bare anatase TiO2(001), etch step CH3F(g) → CH3 (on 1 O) + F (on 1 Ti) (CH3F breaking its C-F bond), 1.28 nm² surface cell by r²SCAN+rVV10 (remark: the saddle covers only a later part of the step) → QTAIM charge of the reacting Ti atom in the transition state 2.33 e, QTAIM charge of the reacting O atom in the transition state -0.92 e, QTAIM charge of the reacting C atom in the transition state 0.19 e, QTAIM charge of the reacting F atom in the transition state -0.64 e
gold (Au) [Fm-3m], interstitial H (H_i) diffusion, path: the lowest for long-range travel by DFT-PBEsol (remark: this method missed its lab check) → migration volume ΔVm = ∂Em/∂P -0.9 Å³, rate of change of the diffusion barrier with equibiaxial tensile strain in the (111) plane 6 meV/%, lower limit over orientations of the slope of hopping barrier versus tensile strain, uniaxial loading along [100] -1 meV/%, highest change in migration barrier per unit tensile strain over all orientations, uniaxial stress along [100] 4 meV/%
gas-phase dissociative ionization e⁻ + Ir(MeCp)(C2H4)2 → Ir(MeCp)(C2H4) + C2H4⁺ + 2 e⁻ by ωB97M-V//ωB97X-D3(BJ) (remark: not checked against measurements) → thermodynamic energy threshold E_thr at 0 K 12.30 eV
borophosphosilicate glass with three B and two P to 14 Si (modelled as Si28B6P4O75), one HF molecule, at one cell's bottleneck, centred 2.22 Å from the nearest atom of the undisturbed glass, closest contact H to O 2.35 Å by r²SCAN+rVV10 (remark: the glass is a bond-switching model; for the intact gas, which may also react with the glass) → jump length across the barrier 0.8 Å, maximum net host-atom displacement Δr_max for the jump 0.3 Å, hopping barrier for that one jump from its shallower minimum, using coarser settings 0.07 eV, energy barrier for that single jump from its lower-energy side at coarser settings 0.11 eV
aqueous cleavage of the Si-O bond of Si(CH2NH2)(OH)2-OSiH3 (a cluster model of a low-k film or a silane's monolayer) by HF2⁻, with 3 extra explicit water molecules and 1 M etchant, via an associative route by r²SCAN-D4/SMD//B3LYP-D4 (remark: this method missed its lab check) → free energy of activation ΔG_act (25 °C, max. rise from reactants or any prior minimum) 45.5 kJ/mol, log10 of the per-bond transition state theory rate in s⁻¹ at 25 °C in 1 M etchant 4.8
rock salt GaN with compensating vacancies on 2.08% of the cation sites and compensating vacancies on 2.08% of the N sites, variable-cell relaxation to zero stress, Ga47N47 supercell by r²SCAN+rVV10 → a 4.218 Å
fluorinated (-111) facet of m-HfO2 carrying 18.3 F per square nanometre, ligand transfer F* + Si(CH3)4 → CH3* + SiF(CH3)3, which hands CH3 to a top Hf atom (originally bonded to 5 F and 3 O), 1.31 nm² surface cell by r²SCAN+rVV10 (remark: this method missed its lab check on barriers; a higher saddle may lie on the way; other bonds change too; the starting site has a lower form; the surface is metastable, as it has a lower form) → intrinsic activation energy (relative to the adsorbed reactant) 1.58 eV, energy of the transition state relative to the isolated reactants 1.18 eV, Ea,rev (from the adsorbed products) 0.90 eV
Ga2O3 (amorphous), O vacancy (charge +1; the missing O was bonded to 3 Ga; nearest metals Ga at 1.8 Å, Ga at 2.1 Å, Ga at 3.0 Å, Ga at 3.2 Å and Ga at 3.3 Å) by DFT-HSE06 (remark: not checked against measurements; a learned potential made the glass) → E(q) − [E(q+1) + E(q−1)]/2 (positive means charge state q is never stable) 1.20 eV
reduced-density amorphous InGaZnO4 (ρ = 5.53 g cm⁻³), In atom (bonded to 5 O; to 6 O without the defect; 2.23 Å from the defect) at an O vacancy (charge +2; the missing O was bonded to 3 In and 1 Zn; nearest metals In at 2.2 Å, In at 2.4 Å, In at 2.8 Å, In at 3.3 Å and Zn at 3.5 Å) by LAK on r²SCAN geometries (remark: such values missed their lab check, which had only other elements; a learned potential made the glass; includes a lasting rearrangement of the glass) → ¹¹⁵In nuclear quadrupole coupling constant (C_Q) 373 MHz
the reaction Ir(acac)(CO)2* → Ir(CH3C(O)CC(CH3)O)(CO)2* + H* on Ir(111) precovered with 2.5 acac per nm², 1.61 nm² cell, acac: acetylacetonate by harmonic transition-state theory on optB88-vdW//rev-vdW-DF2 (remark: the same calculation in rev-vdW-DF2 missed its lab check on clean surfaces' barriers; may be too fast, as any rise to the separated fragments isn't counted) → 200 °C forward rate constant, log10(k/s⁻¹) 1.8, 300 °C forward rate constant, log10(k/s⁻¹) 3.6, 400 °C forward rate constant, log10(k/s⁻¹) 4.8, log10 of the reactive sticking coefficient at 300 °C, neglecting site blocking by the layer -2.0
amorphous In-Ga oxide (In:Ga = 1:2), Ga atom (bonded to 5 O at 1.81 to 2.07 Å), defect-free, quenched sample 1 by HSE06 on r²SCAN geometries (remark: such values missed their lab check; a learned potential made the glass) → ⁷¹Ga QCC (C_Q) -12.3 MHz
SiO2(101) surface (α-cristobalite) bearing 4.9 OH/nm² as single silanols, reaction O-SiPh(OMe)2* + H2O → O-Si(OH)(OMe)2* + C6H6 (co-reactant's ligand exchange; following O-H* + SiPh(OMe)3 → O-SiPh(OMe)2* + MeOH; the grafted Si is bonded to one O of the surface), 1.63 nm² surface cell by transition-state theory on rev-vdW-DF2//r²SCAN+rVV10 (remark: r2SCAN+rVV10 missed its lab check on barriers) → log10 of the rate coefficient in s⁻¹ for crossing the barrier out of the adsorbed state at 300 °C -3.9, log10 of the rate coefficient in s⁻¹ for crossing the barrier out of the adsorbed state at 400 °C -1.4
gaseous SiClI, name: chloroiodosilylene by CCSD(T)//ωB97X-D3(BJ) (remark: not checked against measurements) → vertical first electron affinity 1.22 eV, electron affinity (adiabatic) 1.51 eV, negative-ion vertical detachment energy 1.65 eV
Ge on Sn's site beside a vacancy of S in free-standing monolayer 1T-SnS2 by dielectric-dependent range-separated hybrid r²SCAN (remark: such values missed their lab check) → ε(0/-) − Ev 3.12 eV, Ec − ε(0/-) 0.47 eV, Fermi-level position of the 0/-1 charge-state transition, with the vacuum level as zero -4.91 eV, ε(-/2-) − Ev 3.47 eV, Ec − ε(-/2-) 0.11 eV, Fermi-level position of the -1/-2 charge-state transition, with the vacuum level as zero -4.55 eV
(0001)-oriented β-Si3N4 covered by NH2 and NH species at respective areal densities of 6.0 and 6.0 per nm², etch step (*N)2GeF2 + HF(g) + H2O(g) → (*N)GeF3···*NH + H2O(g) (HF adding across the Ge-N back bond, with H2O as the proton's relay; once the site has reacted with 1 HF; Ge in place of the reacting Si atom; the site also has a dative bond to *NH2), 1.50 nm² surface cell by r²SCAN+rVV10 (remark: not checked against measurements) → relative energy of the separated products (separated reactants = 0) -0.69 eV, reaction energy E_rxn (separated reactants to separated products, best of the sites sampled) -0.80 eV, reaction energy from separated reactants to adsorbed products -1.30 eV, E_des of the gaseous product 0.61 eV
α-Al2O3 [R-3c], C on O's site, charge -1, C2 symmetry, local vibrational mode: the 2nd highest of 2 by DFT-r2SCAN (remark: its lab check passed, but had no case like this; may lie within the host's longitudinal optical band) → harmonic wavenumber 888 cm⁻¹